First-principles data

Crystal, Symmetry, Case, Functional, Result
SrCaPt, F-43m, -, GGA-PBE, formation energy -0.69 eV/atom
TlInBr2, Pmma, -, HSE06 hybrid DFT, theoretical electronic band gap 1.81 eV
Tl2CuRhBr6, I4/m, without spin polarization, r2SCAN+rVV10, calculated density 6.66 g/cm3; atomization energy per atom 2.99 eV/atom
MnCo3P2, Pmn21, -, r2SCAN meta-GGA, calculated density 7.35 g/cm3; energy relative to competing phases 25 meV/atom; atomization energy per atom 4.55 eV/atom; D(EF) 0.51 per eV per atom
α-ZrPt(0 0 1) slab, -, -, r2SCAN meta-GGA, E_vac − EF 4.00 eV
K2NaInAs2, Ibam, -, HSE06 hybrid DFT, formation energy -0.57 eV/atom
YNiSi3, Cmmm, -, r2SCAN meta-GGA, magnetic moment 0.00 μ_B/atom
Ce2Mn2Cu9Zn6, R-3m, -, GGA-PBE, magnetic moment 0.00 μ_B/atom